ordered Ga1.5Al0.5O3 [Cm, No. 8]; derived from the study of a defect (r2SCAN, against HSE06's band edges), and from the study of self-trapping (r2SCAN, with the carrier's self-interaction removed); energy change on substituting a proton for a hole -1.35 eV
CTAS (CTAS); derived from the study of a defect (r2SCAN, against HSE06's band edges), and from the study of self-trapping (r2SCAN, with the carrier's self-interaction removed); energy change on substituting a proton for a hole -1.26 eV
Sc3O4F [C2/m]; derived from the study of a defect (r2SCAN, against HSE06's band edges), and from the study of self-trapping (r2SCAN, with the carrier's self-interaction removed); energy change on substituting a proton for a hole -1.78 eV
La3ScO6 [R-3, No. 148], H_i defect; derived from the study of a defect (r2SCAN, against HSE06's band edges), and from the study of self-trapping (r2SCAN, with the carrier's self-interaction removed); energy change on substituting a proton for a hole -1.42 eV
LiNbO3-type zinc metatitanate [R3c, No. 161]; derived from the study of a defect (r2SCAN, against HSE06's band edges), and from the study of self-trapping (r2SCAN, with the carrier's self-interaction removed); energy change on substituting a proton for a hole -1.54 eV
alpha-strontium metasilicate [C2/c, No. 15], H_i defect; derived from the study of a defect (r2SCAN, against HSE06's band edges), and from the study of self-trapping (r2SCAN, with the carrier's self-interaction removed); energy change on substituting a proton for a hole -1.19 eV
BaLa2O4 [Fd-3m, No. 227]; derived from the study of a defect (r2SCAN, against HSE06's band edges), and from the study of self-trapping (r2SCAN, with the carrier's self-interaction removed); energy change on substituting a proton for a hole -1.26 eV
barium metatantalate (BaTa2O6) [P-31m, No. 162]; derived from the study of a defect (r2SCAN, against HSE06's band edges), and from the study of self-trapping (r2SCAN, with the carrier's self-interaction removed); energy change on substituting a proton for a hole -1.55 eV
Rb3TaO4 [Pnma]; derived from the study of a defect (r2SCAN, against HSE06's band edges), and from the study of self-trapping (r2SCAN, with the carrier's self-interaction removed); energy change on substituting a proton for a hole -1.66 eV
ZrTa2O7 [Cm], interstitial H; derived from the study of a defect (r2SCAN, against HSE06's band edges), and from the study of self-trapping (r2SCAN, with the carrier's self-interaction removed); energy change on substituting a proton for a hole -1.19 eV
ilmenite-type NaNbO3 [R-3]; derived from the study of a defect (r2SCAN, against HSE06's band edges), and from the study of self-trapping (r2SCAN, with the carrier's self-interaction removed); energy change on substituting a proton for a hole -1.54 eV
Ga3O4F [Pnnm, No. 58]; derived from the study of a defect (r2SCAN, against HSE06's band edges), and from the study of self-trapping (r2SCAN, with the carrier's self-interaction removed); energy change on substituting a proton for a hole -1.52 eV
Sr3MoO6 [R-3, No. 148]; derived from the study of a defect (r2SCAN, against HSE06's band edges), and from the study of self-trapping (r2SCAN, with the carrier's self-interaction removed); energy change on substituting a proton for a hole -1.48 eV